We ran r²SCAN on Ba7GeN6 (Pbcn) and found that its nearest neighbours (Ge–N) is 1.92 Å and its nearest neighbours (Ba–N) is 2.60 Å.
We ran r²SCAN+rVV10 on CsRb₂InI₄ (P2/m) and found that its nearest neighbours (In–I) is 3.57 Å, its nearest neighbours (Rb–I) is 3.58 Å and its nearest neighbours (Cs–I) is 3.73 Å.
When KYO₂ (P6₃/mmc) is calculated with r²SCAN, the nearest neighbours (Y–O) is 2.30 Å and the nearest neighbours (K–O) is 2.79 Å.
We ran r²SCAN on VP₄ (C2/c) and found that its nearest neighbours (P–P) is 2.19 Å and its nearest neighbours (V–P) is 2.42 Å.
We ran r²SCAN on U₃Np₂P₂ (C2/m) and found that its nearest neighbours (Np–Np) is 2.42 Å, its nearest neighbours (U–Np) is 2.53 Å and its nearest neighbours (U–P) is 2.77 Å.
We ran r²SCAN+U on BiCuCr₂O₈ (I4̄m2) and found that its nearest neighbours (Cr–O) is 1.64 Å, its nearest neighbours (Cu–O) is 2.26 Å and its nearest neighbours (Bi–O) is 2.29 Å.
When CoIr₃Si₂ (Pmc2₁) is calculated with r²SCAN, the nearest neighbours (Ir–Si) is 2.36 Å and the nearest neighbours (Co–Si) is 2.46 Å.
When BiGaO₃ (Pnma) is calculated with r²SCAN, the nearest neighbours (Ga–O) is 2.00 Å and the nearest neighbours (Bi–O) is 2.31 Å.
We ran r²SCAN+U+rVV10 on Tl₂VCl₅F (I4mm) and found that its nearest neighbours (V–F) is 1.77 Å, its nearest neighbours (V–Cl) is 2.26 Å and its nearest neighbours (Tl–Cl) is 3.33 Å.
When Y6P5Te (C2/m) is calculated with r²SCAN, the nearest neighbours (Y–P) is 2.74 Å and the nearest neighbours (Y–Te) is 3.03 Å.
When CsMnS₂ (C2/m) is calculated with r²SCAN+rVV10, the nearest neighbours (Mn–S) is 2.25 Å and the nearest neighbours (Cs–S) is 3.50 Å.
When Rb2FeSe2 (Ibam) is calculated with r²SCAN+rVV10, the nearest neighbours (Fe–Se) is 2.47 Å and the nearest neighbours (Rb–Se) is 3.40 Å.
When Cs4GeSiS6 (Cm) is calculated with r²SCAN+rVV10, the nearest neighbours (Si–S) is 2.07 Å, the nearest neighbours (Ge–S) is 2.16 Å and the nearest neighbours (Cs–S) is 3.42 Å.
We ran r²SCAN on Pt₅Ag₂Zn (I4/mmm) and found that its nearest neighbours (Pt–Pt) is 2.71 Å, its nearest neighbours (Pt–Zn) is 2.71 Å and its nearest neighbours (Ag–Ag) is 2.80 Å.
When Cu₆Zn₅In (Cmmm) is calculated with r²SCAN, the nearest neighbours (Cu–Zn) is 2.49 Å and the nearest neighbours (Cu–In) is 2.65 Å.
When Ti20Ge9Sb3 (Pm) is calculated with r²SCAN, the nearest neighbours (Ti–Ge) is 2.54 Å, the nearest neighbours (Ti–Ti) is 2.56 Å and the nearest neighbours (Ti–Sb) is 2.66 Å.
We ran r²SCAN on NbAuAl (I4mm) and found that its nearest neighbours (Au–Al) is 2.68 Å and its nearest neighbours (Nb–Al) is 2.82 Å.
We ran r²SCAN on Sr2YCu3O7 (Pmmm) and found that its nearest neighbours (Cu–O) is 1.84 Å, its nearest neighbours (Y–O) is 2.36 Å and its nearest neighbours (Sr–O) is 2.67 Å.
When La₂Y₃Ga₄ (P2₁/c) is calculated with r²SCAN, the nearest neighbours (Ga–Ga) is 2.63 Å, the nearest neighbours (Y–Ga) is 2.99 Å and the nearest neighbours (La–Ga) is 3.19 Å.
We ran r²SCAN on CoGeON (P4/mmm) and found that its nearest neighbours (Co–O) is 2.12 Å and its nearest neighbours (Ge–N) is 2.12 Å.
We ran r²SCAN on Y₃Mg₃Pd₂Ga (P6̄2m) and found that its nearest neighbours (Mg–Ga) is 2.76 Å, its nearest neighbours (Mg–Pd) is 2.86 Å and its nearest neighbours (Y–Pd) is 3.04 Å.
When Rb3As2Br6Cl3 (P-3m1) is calculated with r²SCAN+rVV10, the nearest neighbours (As–Br) is 2.49 Å, the nearest neighbours (As–Cl) is 2.69 Å and the nearest neighbours (Rb–Cl) is 3.51 Å.
We ran r²SCAN on YScCu₂ (P4/mmm) and found that its nearest neighbours (Sc–Cu) is 2.78 Å and its nearest neighbours (Y–Cu) is 3.03 Å.
When La₄Ti₃O₈S₄ (C2) is calculated with r²SCAN, the nearest neighbours (Ti–O) is 1.77 Å, the nearest neighbours (Ti–S) is 2.34 Å, the nearest neighbours (La–O) is 2.49 Å and the nearest neighbours (La–S) is 2.88 Å.